Simulation summary

GGA-PBE run on Nb₂C (P-3m1, #164), +1% biaxial (0001) strain at constant perpendicular cell length finished: density of states within about 0.2 eV of the Fermi energy = 0.504 states/eV per atom, strain energy = 4.750 meV per atom, average in-plane stress (tensile positive) = 5.148 GPa
r²SCAN run on In (I-43d, #220) finished: density of states within about 0.2 eV of the Fermi energy = 0.478 states/eV per atom
r²SCAN+rVV10 run on HfSnSe₄ (P4/mmm, #123) finished: density of states within about 0.2 eV of the Fermi energy = 0.557 states/eV per atom
GGA-PBE run on AlB2-type TaB2 (P6/mmm), at 4 GPa finished: density of states within about 0.2 eV of the Fermi energy = 0.347 states/eV per atom, average Fermi velocity = 8.603 10⁵ m/s, ħω_p (directional average) = 9.123 eV, Drude ħω_p (ab-plane component) = 8.994 eV, Drude plasma energy ħω_p along the c axis = 9.374 eV, direction-averaged ρλ = 5.783 10⁻¹⁶ Ω m²
r²SCAN run on Cu₃Zn (Pmmm, #47) finished: density of states within about 0.2 eV of the Fermi energy = 0.291 states/eV per atom, average Fermi velocity = 9.788 10⁵ m/s
WC run on Sc₂Ru₃Cu₃C₂ (P4mm, #99) finished: density of states within about 0.2 eV of the Fermi energy = 0.427 states/eV per atom
GGA-PBEsol run on TiTaSiGe (Pmm2, #25), uniaxially strained by -1% along [010] finished: density of states within about 0.2 eV of the Fermi energy = 0.486 states/eV per atom, strain energy = 0.276 meV per atom, axial stress under uniaxial loading (tensile positive) = -0.756 GPa
LDA run on Ta₃Si (Pm-3n, #223), in the unit cell of V₃Si finished: density of states within about 0.2 eV of the Fermi energy = 0.719 states/eV per atom
r²SCAN+rVV10 run on CsCuI₃ (P6₃/mmc, #194) finished: density of states within about 0.2 eV of the Fermi energy = 0.894 states/eV per atom
WC run on Ag₆ZnSi (Pmm2, #25), +0.75% equibiaxial strain in (001) finished: density of states within about 0.2 eV of the Fermi energy = 0.239 states/eV per atom, strain energy = 0.941 meV per atom, average in-plane stress (tensile positive) = 1.237 GPa
r²SCAN run on Nb₆SiAs (Pm-3, #200) finished: density of states within about 0.2 eV of the Fermi energy = 0.932 states/eV per atom
GGA-PBE run on theta-TaN, uniaxially strained by +3.6% along [0001] finished: density of states within about 0.2 eV of the Fermi energy = 0.034 states/eV per atom, strain energy = 31.34 meV per atom, axial stress under uniaxial loading (tensile positive) = 24.99 GPa
rSCAN run on TaNbCSi (R3m) finished: density of states within about 0.2 eV of the Fermi energy = 0.649 states/eV per atom, average Fermi velocity = 5.175 10⁵ m/s
PW91 run on TaNbVN3 (P3m1), -1% uniaxial strain along [1-100] finished: density of states within about 0.2 eV of the Fermi energy = 0.108 states/eV per atom
WC run on Ru₂GeO (P-6m2, #187) finished: density of states within about 0.2 eV of the Fermi energy = 1.036 states/eV per atom
r²SCAN run on Zr₂Ga₃Al₃ (I-4m2, #119), -0.8% equibiaxial strain in (001) finished: density of states within about 0.2 eV of the Fermi energy = 0.229 states/eV per atom
LDA run on Ta₂VTiSi₄ (Pmm2, #25), strained +4.5% in shear between [010] and [001] finished: density of states within about 0.2 eV of the Fermi energy = 0.467 states/eV per atom, strain energy = 12.28 meV per atom, stress in shear = 6.055 GPa
LDA run on La₂Ag₄SnGa (R-3m, #166) finished: density of states within about 0.2 eV of the Fermi energy = 0.276 states/eV per atom
GGA-PBEsol run on ScTaN₂ (P6₃/mmc, #194) finished: density of states within about 0.2 eV of the Fermi energy = 0.018 states/eV per atom
GGA-PBE run on GaAlNAs (Pmm2, #25), +2.25% equibiaxial strain in (001) finished: density of states within about 0.2 eV of the Fermi energy = 0.126 states/eV per atom, strain energy = 5.872 meV per atom, average in-plane stress (tensile positive) = 2.645 GPa
GGA-PBE run on Ni3Pd (Fm-3m) finished: density of states within about 0.2 eV of the Fermi energy = 1.541 states/eV per atom, spin polarisation of the electronic states near the Fermi level = -67.78 %, highest spin magnetic moment among all atomic sites = 0.671 μB
r²SCAN run on ZrTa₂Ge₃ (P-3m1, #164) finished: density of states within about 0.2 eV of the Fermi energy = 0.467 states/eV per atom
PBE+D3(BJ) run on SbVS₄ (P3m1, #156), -3% biaxial (0001) strain at constant perpendicular cell length finished: density of states within about 0.2 eV of the Fermi energy = 0.449 states/eV per atom, spin polarisation of the electronic states near the Fermi level = 24.99 %, highest spin magnetic moment among all atomic sites = 1.026 μB, strain energy = 18.84 meV per atom, average in-plane stress (tensile positive) = -5.230 GPa
GGA-PBE run on PrMn2Ge2C (P4/mmm) finished: density of states within about 0.2 eV of the Fermi energy = 1.599 states/eV per atom, spin polarisation of the electronic states near the Fermi level = 59.00 %, highest spin magnetic moment among all atomic sites = 1.888 μB
PBE+SOC run on Hf3S2Se3Te (P3m1), +1.2% biaxial strain in the (0001) plane (remark: doubtful) finished: density of states within about 0.2 eV of the Fermi energy = 0.134 states/eV per atom
GGA-PBEsol run on MoCoNiSi3 (R3m), +1.6% biaxial strain in the (0001) plane, other dimensions held finished: density of states within about 0.2 eV of the Fermi energy = 0.729 states/eV per atom, strain energy = 8.951 meV per atom, average in-plane stress (tensile positive) = 6.347 GPa
r²SCAN run on TaRu₂Al (P4/mmm, #123), strained +2.25% in shear between [100] and [001] finished: density of states within about 0.2 eV of the Fermi energy = 0.206 states/eV per atom, average Fermi velocity = 4.970 10⁵ m/s, strain energy = 2.773 meV per atom, stress in shear = 2.697 GPa
GGA-PBEsol run on Co2Ni2Cu (R3m), -0.75% biaxial strain in the (0001) plane finished: density of states within about 0.2 eV of the Fermi energy = 1.021 states/eV per atom, spin polarisation of the electronic states near the Fermi level = -67.13 %, highest spin magnetic moment among all atomic sites = 1.575 μB
GGA-PBE run on AuIn₂Sn₂ (Aea2, #41), +1.5% equibiaxial strain in (001) (remark: doubtful) finished: density of states within about 0.2 eV of the Fermi energy = 0.455 states/eV per atom
r²SCAN run on MgIn₂TiO₆ (P4/mmm, #123) finished: density of states within about 0.2 eV of the Fermi energy = 0.164 states/eV per atom
GGA-PBEsol run on ZrZnP (P-62m), +2.4% uniaxial strain along [0001] finished: density of states within about 0.2 eV of the Fermi energy = 0.542 states/eV per atom, strain energy = 3.760 meV per atom, axial stress under uniaxial loading (tensile positive) = 2.831 GPa
PBE+D3(BJ) run on CdAl₅ (P2/m, #10) (remark: doubtful: the k-mesh, or the interpolation on it, may be too coarse) finished: density of states within about 0.2 eV of the Fermi energy = 0.387 states/eV per atom